First-principles data

pristine Ir(111) slab, band of the rock of CH3 bonded to Ir (2 modes per cell) at the reacting site after the step Pt(MeCp)Me3 → Pt(MeCp)Me2* + Me*, simulation cell of 1.0 nm² / DFT (PBEsol) (remark: not checked against measurements; other bonds also changed, which the equation doesn't show; the product may have lower forms) / integrated IR absorption intensity per cell, polarised along the surface normal: 0.2 km/mol
TaN–monoclinic HfO2–TaN junction with all three layers (001)-oriented, O atom (bonded to 2 Hf at 1.89 to 2.12 Å and 1 Ta at 2.22 Å; 3.1 Å from the defect's centre; 2.0 Å into the monoclinic HfO2(001) from the electrode's outer plane) at Cl on O's site (2.2 Å into the monoclinic HfO2(001) from the electrode's outer plane) in a stack / LAK ΔSCF on r2SCAN geometries (remark: atoms' shifts narrowly missed their lab check; one small model of the interface; the stack has a lower, rebuilt form) / XPS binding-energy shift of O 1s from the same atom's defect-free value: 0.56 eV
orthorhombic hafnium oxide (HfO2) in Pca21, (N(O)–Mg(Hf)) defect complex, charge +2, spin 1/2, on the O site with 3 Hf at a mean 2.10 Å, about C1 symmetry, nucleus: Hf with 6 O at 2.05 to 2.22 Å and 1 N at 2.31 Å, 2.31 Å from the atom with the most spin / DD-PBE0 on HSE06 geometries (remark: the electron may be partly the host's own) / spin-up minus spin-down electron count in the atom's Voronoi cell: 0.006 electrons
hydroxylated MgO(111), with 13.1 bridging OH per nm², after replacing 13.1 OH per nm² by F, removal of one surface atom as MgF2(g), 0.92 nm² cell / RPBE//r2SCAN+rVV10 (remark: not checked against measurements; an upper bound) / energy cost of removal at the easiest site found, with any ligands abstracted from the surface: 5.07 eV